## trigonal BaTaRhO6(11-20) surface (P312, no. 149), thickness t = 10.5 Å
r2SCAN results
ionization potential (IP): 6.10 eV

## rhombohedral YInSe2(11-20) surface (R3m, no. 160), thickness t = 8.1 Å
HSE06 results
ionization potential (IP): 4.86 eV

## Y2PtAs2, (11-20) film, ~8 Å thick, indexed on the ordered crystal's axes
r2SCAN results
ionization potential (IP): 3.94 eV

## MgZn2O3, (10-10) film, ~10 Å slab cut parallel to the {211} planes of the cubic parent structure
HSE06+D3(BJ) results
ionization potential (IP): 6.01 eV

## orthorhombic NaLi2AsO4(0 1 0) surface (Pmn21, no. 31), thickness t = 10.4 Å
PBEsol results
ionization potential (IP): 6.24 eV

## tetragonal Ag2InBS4(1 0 0) surface (I-4, no. 82), thickness t = 11.1 Å
r2SCAN results
ionization potential (IP): 5.15 eV

## orthorhombic Sr2PdO4(0 1 0) surface (Pbam, no. 55), thickness t = 4.9 Å
r2SCAN results
ionization potential (IP): 3.71 eV

## orthorhombic ordered Ga0.5Al0.5Sb(1 0 0) surface (Pca21, no. 29), thickness t = 15.0 Å
r2SCAN results
ionization potential (IP): 4.71 eV

## monoclinic ordered LiTe0.5S1.5(0 1 0) surface (P21/c, no. 14), thickness t = 5.7 Å
LDA results
ionization potential (IP): 4.85 eV

## orthorhombic FrPbBi(0 1 0) surface (Imm2, no. 44), thickness t = 10.8 Å
HSE12 results
ionization potential (IP): 3.61 eV

## wolframite-type gallium orthoniobate(0 1 0) surface, thickness t = 11.1 Å
HISS+SOC results
ionization potential (IP): 9.23 eV

## RbBaHgBi (F-43m), (110) surface, 8.9 Å film
HSE06 results
ionization potential (IP): 3.06 eV

## tetragonal NaTlO2(1 0 1) surface (I41/amd, no. 141), thickness t = 12.8 Å
PBEsol results
ionization potential (IP): 4.78 eV

## monoclinic TiSn3S8 (P2/m, no. 10), sheet, 1 monolayer
rev-vdW-DF2 results
ionization potential (IP): 6.60 eV

## alpha-lithium iridate(0 1 0) surface (C2/m, no. 12), thickness t = 8.4 Å
r2SCAN results
ionization potential (IP): 5.51 eV

## PbPo (Fm-3m), (001) surface, 9.9 Å film
LAK results
ionization potential (IP): 4.44 eV

## monoclinic Ba2ThCu2Se5(0 1 0) surface (C2/m, no. 12), thickness t = 8.4 Å
HSE06 results
ionization potential (IP): 4.77 eV

## rhombohedral ordered In0.2Ga0.2Al0.6Sb(11-20) surface (R3m, no. 160), thickness t = 8.8 Å
r2SCAN results
ionization potential (IP): 4.98 eV

## orthorhombic zinc metasilicate(0 0 1) surface (Pnma, no. 62), thickness t = 9.6 Å
PBEsol results
ionization potential (IP): 6.90 eV

## monoclinic Cu2HfS3(1 1 0) surface (C2/m, no. 12), thickness t = 7.2 Å
r2SCAN results
ionization potential (IP): 5.47 eV

## orthorhombic LuCuO3(1 0 0) surface (Pnma, no. 62), thickness t = 9.1 Å
HSE06 results
ionization potential (IP): 6.96 eV

## tetragonal SrCu2SiS4(1 0 0) surface (I-42m, no. 121), thickness t = 6.1 Å
PBEsol results
ionization potential (IP): 4.96 eV

## AcLaS4, (010) film, ~8 Å thick, indexed on the ordered crystal's axes
PBEsol results
ionization potential (IP): 4.39 eV

## rhombohedral GaAlSe3(11-20) surface (R3c, no. 161), thickness t = 9.7 Å
HSE06 results
remark: doubtful: the cells may differ in a second way, such as a distortion that only some of them made, so their differences needn't come from the stated change
ionization potential (IP): 6.41 eV